Crystal & Symmetry & Method & Remark & Total energy with respect to the Pnma structure [meV per atom] \\
\hline
Ge1 Pd1 Ti1 & F-43m, No. 216 & HSE06 & doubtful: it includes the strain energy of another functional's geometry & 81.24 \\